Computed values

We ran r²SCAN on ZnCdS$_{2}$ (Cm) and found that its mean Bader basin volume (Cd) is 20.1 Å³, its mean Bader basin volume (Zn) is 13.5 Å³ and its mean Bader basin volume (S) is 27.8 Å³. When ZrScY$_{2}$Sb$_{2}$ (Immm) is calculated with r2SCAN+rVV10, the mean Bader basin volume (Y) is 18.3 Å³, the mean Bader basin volume (Sc) is 14.0 Å³, the mean Bader basin volume (Zr) is 24.3 Å³ and the mean Bader basin volume (Sb) is 39.0 Å³. When CaCoGe2 (Cmcm) is calculated with r²SCAN, the mean Bader basin volume (Ca) is 13.5 Å³, the mean Bader basin volume (Co) is 15.2 Å³ and the mean Bader basin volume (Ge) is 21.9 Å³. We ran r2SCAN+rVV10 on Pt$_{2}$FrSe$_{3}$ (R$\bar{3}$m) and found that its mean Bader basin volume (Fr) is 41.9 Å³, its mean Bader basin volume (Pt) is 21.0 Å³ and its mean Bader basin volume (Se) is 28.5 Å³. We ran r²SCAN on Sn$_{4}$PtRhSr$_{2}$ (Amm2) and found that its mean Bader basin volume (Sr) is 19.7 Å³, its mean Bader basin volume (Rh) is 23.4 Å³, its mean Bader basin volume (Pt) is 26.8 Å³ and its mean Bader basin volume (Sn) is 27.3 Å³. When AlSc$_{5}$ (P4/mmm) is calculated with r²SCAN, the mean Bader basin volume (Sc) is 20.4 Å³ and the mean Bader basin volume (Al) is 30.3 Å³. We ran r²SCAN on Ru2PdPt8 (C2/m) and found that its mean Bader basin volume (Ru) is 13.0 Å³, its mean Bader basin volume (Pd) is 13.7 Å³ and its mean Bader basin volume (Pt) is 15.6 Å³. When Cu$_{3}$Pt$_{13}$ (Amm2) is calculated with r²SCAN, the mean Bader basin volume (Pt) is 15.7 Å³ and the mean Bader basin volume (Cu) is 10.2 Å³. When ScNi6Si4 (P-6m2) is calculated with r²SCAN, the mean Bader basin volume (Sc) is 10.5 Å³, the mean Bader basin volume (Ni) is 12.2 Å³ and the mean Bader basin volume (Si) is 12.2 Å³. When Y2Cu4AgGa3 (P-4m2) is calculated with r²SCAN, the mean Bader basin volume (Y) is 16.1 Å³, the mean Bader basin volume (Cu) is 16.5 Å³, the mean Bader basin volume (Ag) is 20.4 Å³ and the mean Bader basin volume (Ga) is 18.0 Å³. When plutonium tribromide (C2/m) is calculated with r2SCAN+rVV10, the mean Bader basin volume (Pu) is 20.5 Å³ and the mean Bader basin volume (Br) is 32.6 Å³. When AgMg$_{4}$ (R$\bar{3}$m) is calculated with r²SCAN, the mean Bader basin volume (Mg) is 17.8 Å³ and the mean Bader basin volume (Ag) is 33.8 Å³.